Computed values

- orthorhombic lutetium monosilicide [No. 63], native Lu interstitial: RPBE (remark: the same calculation in r2SCAN missed its lab check on diffusion in compounds; its lowest form is Lu on Si's site plus Si interstitial) migration barrier along the b axis relative to the lowest metastable state on the path 1.58 eV
- cubic trimolybdenum silicide [No. 223], free-standing wire, 0.64 nm across and running along [110],, 15 atoms per repeat, as Mo11Si4: PBEsol on rescaled r²SCAN geometries (remark: not checked against measurements) energy per atom relative to the bulk crystal at 0 K (excess atoms referenced to diamond-structure Si) 1.789 eV atom⁻¹, 0 K surface excess energy per nominal area with a diamond-cubic silicon reservoir for off-stoichiometric atoms 3.15 J/m²